4H-SiC (P63mc), Be on Si's site next to Sc on Si's site, 4H polytype, charge -2, spin 1/2, on the hexagonal site of Si and the quasi-cubic site of Si, about Cs symmetry, nucleus: C with 4 Si at 1.86 to 1.91 Å, 2.81 Å from the atom with the most spin, mean of 2 alike / HSE06 / smallest-magnitude principal value of the ¹³C hyperfine tensor 12.5 MHz / intermediate-magnitude principal value of the ¹³C hyperfine tensor 12.7 MHz / largest-magnitude principal value of the ¹³C hyperfine tensor 27.4 MHz / core polarisation term of the ¹³C isotropic HFCC -4.91 MHz